{"compound": "Ca2Pd3Cu", "space_group": "R-3m", "system": "lattice fixed to that of Ca2Pd3Ag", "method": "DFT-LDA", "density of states within about 0.2 eV of the Fermi energy [states/eV per atom]": 0.442}
{"compound": "PtTe", "space_group": "R-3m", "system": "ε_[1-100] = -2.4%, uniaxial", "method": "r²SCAN+D3(BJ)", "density of states within about 0.2 eV of the Fermi energy [states/eV per atom]": 0.444, "⟨v_F⟩ [10⁵ m/s]": 8.227, "energy relative to the unstrained structure [meV atom⁻¹]": 3.617, "uniaxial stress (tension positive) [GPa]": -2.115}
{"compound": "La3Ag2Al", "space_group": "P-3m1", "method": "DFT-LDA", "density of states within about 0.2 eV of the Fermi energy [states/eV per atom]": 1.068}
{"compound": "Pd3PtPb4", "space_group": "Pm", "system": "lattice fixed to that of Pd3PtSn4", "method": "r²SCAN+SOC", "density of states within about 0.2 eV of the Fermi energy [states/eV per atom]": 0.295}
{"compound": "tetragonal Nb4N3", "method": "DFT (r2SCAN)", "density of states within about 0.2 eV of the Fermi energy [states/eV per atom]": 0.366}
{"compound": "SrAuAs", "space_group": "P-6m2", "system": "on the lattice of SrAuP", "method": "AM05", "density of states within about 0.2 eV of the Fermi energy [states/eV per atom]": 0.301, "⟨v_F⟩ [10⁵ m/s]": 4.315}
{"compound": "Cu2AuSn2", "space_group": "P3m1", "method": "SOGGA", "density of states within about 0.2 eV of the Fermi energy [states/eV per atom]": 0.383}
{"compound": "Cu2SnSb2", "space_group": "R-3m", "method": "HLE17", "density of states within about 0.2 eV of the Fermi energy [states/eV per atom]": 0.511}
{"compound": "CoPt2Pd2", "space_group": "I4mm", "method": "rev-vdW-DF2", "density of states within about 0.2 eV of the Fermi energy [states/eV per atom]": 1.324, "spin polarization ratio near the Fermi energy [%]": -22.22, "maximum atom-resolved spin moment [μB]": 1.949}
{"compound": "LaAgSi", "space_group": "I41md", "system": "lattice fixed to that of LaZnSi", "method": "hybrid DFT (HSE06)", "density of states within about 0.2 eV of the Fermi energy [states/eV per atom]": 0.515}
{"compound": "SrAg2Al", "space_group": "R-3m", "method": "r²SCAN+SOC", "density of states within about 0.2 eV of the Fermi energy [states/eV per atom]": 0.461, "⟨v_F⟩ [10⁵ m/s]": 7.445}
{"compound": "BaCa2Y", "space_group": "P4/mmm", "method": "DFT (r2SCAN)", "density of states within about 0.2 eV of the Fermi energy [states/eV per atom]": 1.319, "⟨v_F⟩ [10⁵ m/s]": 1.785, "ħω_p (directional average) [eV]": 2.046, "ħω_p,ab [eV]": 2.204, "intraband plasma frequency ω_p (E ∥ c) [eV]": 1.686, "⟨ρλ⟩ (orientational average) [10⁻¹⁶ Ω m²]": 27.93}
{"compound": "rock-salt GaTe", "space_group": "Fm-3m", "system": "+6.75% shear strain between [001] and [110]", "method": "DFT (PBEsol)", "density of states within about 0.2 eV of the Fermi energy [states/eV per atom]": 0.403, "⟨v_F⟩ [10⁵ m/s]": 11.08, "shear component of the stress tensor [GPa]": 1.515}
{"compound": "WV4C5", "space_group": "P-6m2", "system": "lattice fixed to that of WMo4C5", "method": "DFT-LDA", "density of states within about 0.2 eV of the Fermi energy [states/eV per atom]": 1.042, "maximum atom-resolved spin moment [μB]": 0.000}
{"compound": "Ta5W4", "space_group": "P-3m1", "method": "HISS", "density of states within about 0.2 eV of the Fermi energy [states/eV per atom]": 0.616}
{"compound": "Pt3Al", "space_group": "Pm-3m", "system": "-3.6% biaxial strain in the (001) plane", "method": "WC", "density of states within about 0.2 eV of the Fermi energy [states/eV per atom]": 0.649, "⟨v_F⟩ [10⁵ m/s]": 3.884}
{"compound": "BaRhZn2", "space_group": "R-3m", "method": "r²SCAN+SOC", "density of states within about 0.2 eV of the Fermi energy [states/eV per atom]": 0.482}
{"compound": "CaAl3Ge", "space_group": "Cm", "method": "DFT (r2SCAN)", "density of states within about 0.2 eV of the Fermi energy [states/eV per atom]": 0.455, "ħω_p (directional average) [eV]": 5.345, "⟨ρλ⟩ (orientational average) [10⁻¹⁶ Ω m²]": 13.22}
{"compound": "Zr3WIn2C2", "space_group": "P3m1", "method": "TM", "density of states within about 0.2 eV of the Fermi energy [states/eV per atom]": 0.323}
{"compound": "Sc3Co2Ga", "space_group": "P4/mmm", "system": "-3.6% uniaxial deformation along [001], cell otherwise fixed", "method": "DFT (PBEsol)", "density of states within about 0.2 eV of the Fermi energy [states/eV per atom]": 0.508, "spin polarization ratio near the Fermi energy [%]": 18.35, "maximum atom-resolved spin moment [μB]": 0.489, "uniaxial stress (tension positive) [GPa]": -5.848}
{"compound": "WNbMo6", "space_group": "Amm2", "method": "hybrid DFT (HSE06)", "density of states within about 0.2 eV of the Fermi energy [states/eV per atom]": 0.431}
{"compound": "Mg5GaSn", "space_group": "P4/mmm", "method": "OFR2", "density of states within about 0.2 eV of the Fermi energy [states/eV per atom]": 0.279}
{"compound": "Ti2AuH2", "space_group": "I4/mmm", "method": "hybrid DFT (HSE06)", "density of states within about 0.2 eV of the Fermi energy [states/eV per atom]": 0.522}
{"compound": "TaTiZnGa", "space_group": "I-4m2", "method": "DFT (PBEsol)", "density of states within about 0.2 eV of the Fermi energy [states/eV per atom]": 0.566, "⟨v_F⟩ [10⁵ m/s]": 4.250, "VRH shear modulus G [GPa]": 70.33, "isotropic Young's modulus in the Voigt–Reuss–Hill (VRH) scheme [GPa]": 182.8, "elastic modulus C11 [GPa]": 201.7, "elastic modulus C12 [GPa]": 132.6}
{"compound": "CrB-type YGe", "space_group": "Cmcm", "system": "ε_[100] = -2.4%, uniaxial", "method": "optB88-vdW", "density of states within about 0.2 eV of the Fermi energy [states/eV per atom]": 0.562, "⟨v_F⟩ [10⁵ m/s]": 4.244, "uniaxial stress (tension positive) [GPa]": -2.388}
{"compound": "VCuAl", "space_group": "I4mm", "method": "hybrid DFT (HSE06)", "density of states within about 0.2 eV of the Fermi energy [states/eV per atom]": 0.388, "⟨v_F⟩ [10⁵ m/s]": 4.576}
{"compound": "Ga3AsSb2", "space_group": "P3m1", "system": "under 4 GPa pressure", "method": "DFT (PBEsol)", "density of states within about 0.2 eV of the Fermi energy [states/eV per atom]": 0.032}
{"compound": "Sc3C2", "space_group": "R-3c", "method": "HISS", "density of states within about 0.2 eV of the Fermi energy [states/eV per atom]": 0.547}
{"compound": "GeSi4C", "space_group": "Imm2", "system": "lattice fixed to that of SnSi4C", "method": "vdW-DF3-opt1", "density of states within about 0.2 eV of the Fermi energy [states/eV per atom]": 0.104}
{"compound": "SrLaAu2Sb2", "space_group": "P-3m1", "method": "DFT-LDA", "density of states within about 0.2 eV of the Fermi energy [states/eV per atom]": 0.366}
{"compound": "CoInSn4", "space_group": "P4/mmm", "system": "lattice fixed to that of CoAuSn4", "method": "HSEsol", "remark": "doubtful", "density of states within about 0.2 eV of the Fermi energy [states/eV per atom]": 0.367}
{"compound": "Mg2Au3Sb", "space_group": "P-3m1", "system": "lattice fixed to that of Mg2Ir3Sb", "method": "HISS+SOC", "density of states within about 0.2 eV of the Fermi energy [states/eV per atom]": 0.209}